Within hybrid DFT (HSE06), AcCdCr2O8 (I-4m2) is found to have a maximum absolute site-projected moment within Cr spheres of 0.78 μ_B.
Within DFT (r2SCAN), YScCr2B8 (Pmc21) is found to have a largest sphere-integrated spin magnetisation of 1.56 μ_B, an avg. spin splitting (VBM − 1 eV to VBM) of 0.008 eV, an average spin splitting in the lowest 1 eV of unoccupied states of 0.015 eV and an energy of the lowest competing magnetic order relative to the lowest altermagnetic order of 25 meV per magnetic atom.
tetragonal Zn5ZrSc4 (#123) was studied in DFT (r2SCAN), where its stiffness coefficient c11 equals 122 GPa, its stiffness coefficient c12 equals 68.4 GPa, its stiffness coefficient c13 equals 70.6 GPa, its stiffness coefficient c33 equals 125 GPa, its stiffness coefficient c44 equals 76.8 GPa and its stiffness coefficient c66 equals 74.2 GPa.
monoclinic TcTl2RbBr8 (#10) was studied in hybrid DFT (HSE06), where its calculated smallest direct gap equals 0.46 eV.
trigonal InSrAs (#156) was studied in r2SCAN+rVV10, where its electron effective mass for density of states calculations equals 1.1 mₑ, its Nc at 300 K equals 2.8e+19 per cm³, its E_CB2 − E_CB1 equals 0.42 eV, its hole eff. mass equals 0.28 mₑ, its hole density-of-states effective mass equals 0.82 mₑ and its Nv at 300 K equals 1.9e+19 per cm³.
Hf5ZrN6 (C2/m) was studied in DFT (r2SCAN), where its stiffness coefficient c46 equals 53.0 GPa.
Within DFT (r2SCAN), tetragonal Mn5Mo2WB2 (#127) is found to have a total DOS at the Fermi energy calculated with SOC of 0.63 per eV per atom.
orthorhombic Pd5SrAs3 (#63) was studied in DFT (r2SCAN), where its average Bader volume per Sr atom equals 19.9 Å3, its average Bader volume per Pd atom equals 18.0 Å3 and its average Bader volume per As atom equals 18.9 Å3.